Calculated properties

Al<sub>2</sub>GaP<sub>3</sub> (I-4m2), (001)-plane biaxial strain: -2%
functional: PBEsol+D3(BJ)
energy relative to the unstrained cell: 6.870 meV/atom
mean in-plane stress, positive in tension: -2.784 GPa

HgBe3S2Se2 (Pmm2), +0.8% biaxial strain in the (001) plane
functional: LDA
energy relative to the unstrained cell: 0.756 meV/atom
mean in-plane stress, positive in tension: 0.910 GPa

Li2HgSiSe2Te2 (Fmm2), +3.6% shear strain between [010] and [100]
functional: GGA-PBEsol
energy relative to the unstrained cell: 0.871 meV/atom
shear stress: 0.293 GPa

MgV2O6 (C2/m), -3.6% uniaxial strain along [100]
functional: GGA-PBEsol
remark: doubtful: a label or description may not fit the structure that was computed
energy relative to the unstrained cell: 1.530 meV/atom
uniaxial stress, positive in tension: -1.086 GPa

zinc-blende GaN (F-43m), +1.5% uniaxial strain along [111]
functional: r²SCAN
energy relative to the unstrained cell: 2.939 meV/atom
uniaxial stress, positive in tension: 5.614 GPa

BeZn4S3Te2 (R3m), -2% biaxial strain in the (10-10) plane
functional: r2SCAN+D3(BJ)-ATM
energy relative to the unstrained cell: 6.706 meV/atom
mean in-plane stress, positive in tension: -2.470 GPa

BeO (P42/mnm), -2% biaxial strain in the (110) plane
functional: r²SCAN
energy relative to the unstrained cell: 9.626 meV/atom
mean in-plane stress, positive in tension: -10.60 GPa

In2Ga4PAs5 (Pmm2), -2.4% uniaxial strain along [001]
functional: LDA
energy relative to the unstrained cell: 3.035 meV/atom
uniaxial stress, positive in tension: -1.674 GPa

Ba<sub>2</sub>O<sub>5</sub>W (Pnma), uniaxial [100] strain of +1.2%
functional: r²SCAN
energy relative to the unstrained cell: 0.709 meV/atom
uniaxial stress, positive in tension: 1.200 GPa

Bi<sub>3</sub>S<sub>3</sub>SbTe<sub>3</sub> (Pm), uniaxial [010] strain of -2.4%
functional: rVV10
energy relative to the unstrained cell: 3.439 meV/atom
uniaxial stress, positive in tension: -1.495 GPa

AsCaCdH (P6<sub>3</sub>mc), uniaxial [11-20] strain of +1%
functional: optB88-vdW
energy relative to the unstrained cell: 0.467 meV/atom
uniaxial stress, positive in tension: 0.723 GPa

AlAsGaSb (Pmm2), (001)-plane biaxial strain: -0.8%
functional: LDA
energy relative to the unstrained cell: 1.083 meV/atom
mean in-plane stress, positive in tension: -0.819 GPa